Task: estimate the HSE06 + transition-state theory with a kT/h prefactor result for Si dangling bond back-bonded to two Si and one O near the interface of the HfO2/SiO2/Si(001) stack (0.6 Å into the Si from interface 1, the upper (001) face of Si against SiO2, total charge 0, reaction: Si-H + H′2 → Si-H′ + HH′) (remark: one path at one site in one model; more than one step, with one saddle converged; this method missed its lab check).
Answer: log10 of the ZPE-corrected forward rate constant in s⁻¹ at 125 °C -9.4, log10 of the ZPE-corrected forward rate constant in s⁻¹ at 400 °C -0.1, zero-point-corrected log10 of the reverse reaction rate in s⁻¹ at 125 °C -15.5 and zero-point-corrected log10 of the reverse reaction rate in s⁻¹ at 400 °C -3.6

Q: What does r2SCAN + transition-state theory with a kT/h prefactor give for an As dangling bond with two Ga and one Al back bonds near the interface between Al2O3 and As-terminated GaAs(001) (1.0 Å into the GaAs from interface 2, the lower As-terminated (001) face of GaAs against Al2O3, total charge 0, reaction: among the atoms of As• + HF, a step that breaks As-H and Al-F and forms As-H and Al-F) (remark: one path at one site in one model; a more direct path may be much lower; an end point may not be fully relaxed; more than one step, with one saddle converged; not checked against measurements)?
A: The log10 of the ZPE-corrected forward rate constant in s⁻¹ at 125 °C is -11.7, the log10 of the ZPE-corrected forward rate constant in s⁻¹ at 400 °C is -1.4, the zero-point-corrected log10 of the reverse reaction rate in s⁻¹ at 125 °C is 2.5 and the zero-point-corrected log10 of the reverse reaction rate in s⁻¹ at 400 °C is 7.0.

Task: estimate the r2SCAN + transition-state theory with a kT/h prefactor result for a regular O atom near the interface of amorphous HfO2 on amorphous InGa3Zn2O8 (2.5 Å into the amorphous InGa3Zn2O8 from interface 1, total charge +1, reaction: O-H → H on another O, sought towards the channel's middle) (remark: one path at one site in one model; not checked against measurements).
Answer: log10 of the ZPE-corrected forward rate constant in s⁻¹ at 125 °C 10.2, log10 of the ZPE-corrected forward rate constant in s⁻¹ at 400 °C 11.5, zero-point-corrected log10 of the reverse reaction rate in s⁻¹ at 125 °C -3.0 and zero-point-corrected log10 of the reverse reaction rate in s⁻¹ at 400 °C 3.7

Task: estimate the HSE06 + transition-state theory with a kT/h prefactor result for regular In-O bond near the a-Al2O3/a-In3GaZn2O8 interface (3.3 Å into the amorphous In3GaZn2O8 from interface 2, total charge 0, reaction: In-O + H2O → In-OH + H-O) (remark: one path at one site in one model; an end point may not be fully relaxed; not checked against measurements).
Answer: log10 of the ZPE-corrected forward rate constant in s⁻¹ at 125 °C 9.7, log10 of the ZPE-corrected forward rate constant in s⁻¹ at 400 °C 11.2, zero-point-corrected log10 of the reverse reaction rate in s⁻¹ at 125 °C 5.3 and zero-point-corrected log10 of the reverse reaction rate in s⁻¹ at 400 °C 8.6

Task: estimate the HSE06 + transition-state theory with a kT/h prefactor result for oxygen atom at a regular site near the amorphous HfO2/amorphous InGaZnO4 interface (1.4 Å into the amorphous InGaZnO4 from interface 1, total charge +1, reaction: O-H → H on another O, sought towards the channel's middle) (remark: one path at one site in one model; not checked against measurements).
Answer: log10 of the ZPE-corrected forward rate constant in s⁻¹ at 125 °C 8.3 and log10 of the ZPE-corrected forward rate constant in s⁻¹ at 400 °C 10.4

Q: What does HISS + transition-state theory with a kT/h prefactor give for V_O near the SiO2/Si0.75Ge0.25(001) interface, Si0.75Ge0.25 strained to Si (0.9 Å into the Si0.75Ge0.25 from interface 1, total charge 0, reaction: Si-Si + H2O → Si-OH + H-Si) (remark: one path at one site in one model; not checked against measurements)?
A: The log10 of the ZPE-corrected forward rate constant in s⁻¹ at 125 °C is 1.6, the log10 of the ZPE-corrected forward rate constant in s⁻¹ at 400 °C is 6.4, the zero-point-corrected log10 of the reverse reaction rate in s⁻¹ at 125 °C is -9.5 and the zero-point-corrected log10 of the reverse reaction rate in s⁻¹ at 400 °C is -0.1.

Task: estimate the r2SCAN + transition-state theory with a kT/h prefactor result for an O vacancy near the interface of amorphous SiO2 on amorphous InGaZnO4 (1.6 Å into the amorphous SiO2 from interface 1, total charge 0, reaction: the O vacancy + H2 → 2 H on its cations) (remark: one path at one site in one model; the bonds that change differ from those named; may include a change elsewhere in the stack; not checked against measurements).
Answer: log10 of the ZPE-corrected forward rate constant in s⁻¹ at 125 °C -9.3, log10 of the ZPE-corrected forward rate constant in s⁻¹ at 400 °C 0.0, zero-point-corrected log10 of the reverse reaction rate in s⁻¹ at 125 °C -12.3 and zero-point-corrected log10 of the reverse reaction rate in s⁻¹ at 400 °C -1.8

Q: What does r2SCAN + transition-state theory with a kT/h prefactor give for a regular O atom near the interface of SiO2 on the polar faces of 4H-SiC (0.9 Å into the amorphous SiO2 from interface 1, the Si face, (0001), of 4H-SiC against SiO2, total charge +1, reaction: H in a bond of the channel → H on the interface's O) (remark: one path at one site in one model; not checked against measurements)?
A: The log10 of the ZPE-corrected forward rate constant in s⁻¹ at 125 °C is 6.3, the log10 of the ZPE-corrected forward rate constant in s⁻¹ at 400 °C is 9.2, the zero-point-corrected log10 of the reverse reaction rate in s⁻¹ at 125 °C is -4.9 and the zero-point-corrected log10 of the reverse reaction rate in s⁻¹ at 400 °C is 2.6.

Q: What does HISS + transition-state theory with a kT/h prefactor give for a regular Al-O bond near the interface of amorphous ZrO2 on amorphous Al2O3 (1.0 Å into the amorphous Al2O3 from interface 1, total charge 0, reaction: Al-O + H2 → Al-H + H-O) (remark: one path at one site in one model; not checked against measurements)?
A: The log10 of the ZPE-corrected forward rate constant in s⁻¹ at 125 °C is 10.4, the log10 of the ZPE-corrected forward rate constant in s⁻¹ at 400 °C is 11.7, the zero-point-corrected log10 of the reverse reaction rate in s⁻¹ at 125 °C is 9.0 and the zero-point-corrected log10 of the reverse reaction rate in s⁻¹ at 400 °C is 10.8.

Q: What does HSE06 + transition-state theory with a kT/h prefactor give for V_O defect in the interface region of GeO2 on Ge(001) (0.6 Å into the amorphous GeO2 from interface 1, total charge 0, reaction: Ge-Ge + H2 → Ge-H + H-Ge) (remark: one path at one site in one model; the bonds that change differ from those named; may include a change elsewhere in the stack; not checked against measurements)?
A: The log10 of the ZPE-corrected forward rate constant in s⁻¹ at 125 °C is -0.3, the log10 of the ZPE-corrected forward rate constant in s⁻¹ at 400 °C is 5.3, the zero-point-corrected log10 of the reverse reaction rate in s⁻¹ at 125 °C is -9.8 and the zero-point-corrected log10 of the reverse reaction rate in s⁻¹ at 400 °C is -0.3.

Task: estimate the r2SCAN+rVV10 + transition-state theory with a kT/h prefactor result for a Si dangling bond back-bonded to three O atoms near the Si(001)/SiO2 interface, model 4 (3.3 Å into the amorphous SiO2 from interface 1, total charge 0, reaction: Si• + H2 → Si-H + H) (remark: one path at one site in one model; the same calculation in HSE06 missed its lab check).
Answer: log10 of the ZPE-corrected forward rate constant in s⁻¹ at 125 °C 7.8 and log10 of the ZPE-corrected forward rate constant in s⁻¹ at 400 °C 10.1

Q: What does HISS + transition-state theory with a kT/h prefactor give for an In dangling bond with two P and one O back bonds near the interface between Al2O3 and In-terminated InP(001) (0.5 Å into the InP from interface 1, the upper cation-terminated (001) face of InP against Al2O3, total charge 0, reaction: In• + H2 → In-H + H) (remark: one path at one site in one model; the released atom ends up bonded, not free; not checked against measurements)?
A: The log10 of the ZPE-corrected forward rate constant in s⁻¹ at 125 °C is -1.4 and the log10 of the ZPE-corrected forward rate constant in s⁻¹ at 400 °C is 4.7.

Task: estimate the r2SCAN + transition-state theory with a kT/h prefactor result for an N dangling bond (backed by two Si) near the interface of Si3N4 on the polar faces of Al0.25Ga0.75N (3.3 Å into the amorphous Si3N4 from interface 2, the N face, (000-1), of Al0.25Ga0.75N against Si3N4, total charge 0, reaction: N• + H2 → N-H + H) (remark: one path at one site in one model; the released atom ends up bonded, not free; more than one step, with one saddle converged; the reactants have a lower arrangement; not checked against measurements).
Answer: log10 of the ZPE-corrected forward rate constant in s⁻¹ at 125 °C 9.5 and log10 of the ZPE-corrected forward rate constant in s⁻¹ at 400 °C 11.1

Task: estimate the HISS + transition-state theory with a kT/h prefactor result for missing O atom near the interface of amorphous Al2O3 with amorphous InGaZn4O7 (2.6 Å into the amorphous InGaZn4O7 from interface 2, total charge +2, reaction: H in the O vacancy + H on a nearby anion → the vacancy + H2) (remark: one path at one site in one model; the reactants have a lower arrangement; not checked against measurements).
Answer: log10 of the ZPE-corrected forward rate constant in s⁻¹ at 125 °C 8.5 and log10 of the ZPE-corrected forward rate constant in s⁻¹ at 400 °C 10.5

Task: estimate the HSE06 + transition-state theory with a kT/h prefactor result for an O vacancy near the interface of amorphous Al2O3 on ZnO(11-20) (0.5 Å into the ZnO from interface 1, total charge +1, reaction: H in the O vacancy → the vacancy + H on a nearby anion) (remark: one path at one site in one model; not checked against measurements).
Answer: log10 of the ZPE-corrected forward rate constant in s⁻¹ at 125 °C -9.2, log10 of the ZPE-corrected forward rate constant in s⁻¹ at 400 °C 0.1, zero-point-corrected log10 of the reverse reaction rate in s⁻¹ at 125 °C 5.6 and zero-point-corrected log10 of the reverse reaction rate in s⁻¹ at 400 °C 8.8

Task: estimate the HISS + transition-state theory with a kT/h prefactor result for a Si dangling bond (backed by two Si and one O) near the interface of HfO2 on Si(001) (0.4 Å into the Si from interface 1, the upper (001) face of Si against HfO2, total charge 0, reaction: Si• + H2 → Si-H + H) (remark: one path at one site in one model; the released atom ends up bonded, not free; an end point may not be fully relaxed; more than one step, with one saddle converged; the same calculation in HSE06 missed its lab check).
Answer: log10 of the ZPE-corrected forward rate constant in s⁻¹ at 125 °C 5.0 and log10 of the ZPE-corrected forward rate constant in s⁻¹ at 400 °C 8.5